First-principles data

- tusionite (B₂MnO₆Sn): HSE06 with independent particles, at long wavelengths Δn(ω→0) (IPA on HSE06 bands) 0.073, independent-particle refractive index n(λ → ∞) from the HSE06 band structure 1.77; vs measured: refractive index 1.854 (tusionite, at 589 nm)